First-principles data

Formula  Space group  System  Theory  Remark  Formation energy per atom [eV atom⁻¹]
CrSe₂  Fd3̄m  -  LDA  doubtful: it includes the strain energy of another functional's geometry  -0.33
ScGaAl₂O₆  R3  -  SevenNet-l3i5 (machine-learned potential)  -  -2.81
K₃Na₃Li₆As₄  Cm  -  PBEsol  -  -0.43
Pr₄NiCd  F4̄3m  -  PBE  -  -0.24
ZnLa₂TiO₆  R3̄  -  PBEsol  -  -3.09
AuBiO₂  P4mm  -  optB88-vdW  -  -0.52
HfTaTiO₆  Imm2  -  LAK  doubtful: it includes the strain energy of another functional's geometry  -3.29
thortveitite-type In2Ge2O7  C2/m  -  PW91  doubtful: it includes the strain energy of another functional's geometry  -1.62
Hf₂ZrSiO₈  Amm2  -  LDA  doubtful: it includes the strain energy of another functional's geometry  -3.43
WMoSe₄  Cc  -  optB88-vdW  -  -0.59
Sc2AlGaSiO8  Cm  -  r2SCAN  doubtful: it includes the strain energy of another functional's geometry  -3.01
Cu₂ZnSnO₄  P3̄m1  -  PBE  -  -0.84
Sn₂Pb₂SSe₃  Pm  -  rev-vdW-DF2  -  -0.52
LiScN₂Br₂  P2₁/c  -  PBE  -  -1.11
HfPbSi4N8  Pm  -  PET-OMAD-S (machine-learned potential)  -  -0.77
BaSrHf₂O₆  Fm3̄m  -  r2SCAN  doubtful: it includes the strain energy of another functional's geometry  -3.72
PbTaCSn  Pmm2  -  PW91  doubtful: it includes the strain energy of another functional's geometry  0.55
ZrSiC₂  P6₃mc  -  PBEsol  -  0.02
WTiCN  P2/m  -  PET-OMat-S (machine-learned potential)  -  -0.67
PbZrO₃  Amm2  -  r2SCAN  doubtful: it includes the strain energy of another functional's geometry  -2.76
GeBiSbS₄  R3m  -  LDA  -  -0.32
WSiC₂  P3m1  ordered, space group P3m1, 38% unlike pairs  PBEsol  -  0.25
Sr₂ZnN₂  I4/mmm  -  PBE  doubtful: it includes the strain energy of another functional's geometry  -0.55
NbZrTi₂Si₄  Pmmm  -  PBE  doubtful: it includes the strain energy of another functional's geometry  -0.47